Calculated properties

compound & space group & functional & remark & bulk elastic modulus [GPa] \\
\hline
ZrCoHg & P$\bar{6}$2m & MACE-MPA-0 (machine-learned potential) & - & 134 \\
SrZn3 & C2/m & PET-OMAD-S (machine-learned potential) & - & 49 \\
Ba$_{4}$Zn$_{2}$PNAs$_{2}$ & Pm & GGA-PBEsol & - & 40 \\
BiSbSSe$_{2}$ & Pm & rVV10 & - & 38 \\
Mo$_{3}$Co & Pm$\bar{3}$n & r²SCAN & - & 254 \\
TiPdAu & I4mm & PET-OMAD-S (machine-learned potential) & - & 171 \\
V$_{3}$MoN$_{4}$ & P$\bar{6}$m2 & PET-OMAD-S (machine-learned potential) & - & 324 \\
YSeF & P4/nmm & GGA-PBEsol & - & 101 \\
BaIrRh2In4 & R-3m & GGA-PBEsol & - & 77 \\
Sn$_{3}$Sb$_{2}$As & I4/mmm & PET-OMAD-S (machine-learned potential) & - & 58 \\
Sc3HfZr2Ir6 & Cmmm & PET-OMat-S (machine-learned potential) & - & 167 \\
BaPt$_{4}$Si$_{4}$ & I4/m & GGA-PBEsol & - & 137 \\
Nb$_{3}$TaVN$_{5}$ & Cm & MACE-MPA-0 (machine-learned potential) & - & 361 \\
Ag$_{2}$NiAu & Cmmm & PET-OMat-S (machine-learned potential) & - & 118 \\
YZrCu$_{2}$Ga$_{2}$ & P$\bar{6}$m2 & PET-OMat-S (machine-learned potential) & - & 94 \\
Mn$_{3}$Fe$_{4}$ & R3m & MACE-MPA-0 (machine-learned potential) & not the ground state & 140 \\
BaMg$_{5}$Al$_{2}$ & Immm & GGA-PBEsol & - & 37 \\
CaRh$_{2}$GeP & I4mm & SevenNet-0 (machine-learned potential) & - & 106 \\
NbVAl2 & P4/mmm & MACE-MPA-0 (machine-learned potential) & doubtful: the cell is unstable against strain in DFT & 169 \\
Sr3Bi2 & R-3 & GGA-PBEsol & - & 29 \\
Ca$_{3}$La$_{4}$ & I4/mmm & MACE-MPA-0 (machine-learned potential) & - & 23 \\
Cd3Zn2Te5 & I-4m2 & GGA-PBEsol & - & 45 \\
ZrPtNi2Pd2 & Imm2 & HISS & - & 209 \\
Ti$_{3}$MoGa$_{2}$ & P4/mmm & SevenNet-0 (machine-learned potential) & - & 128 \\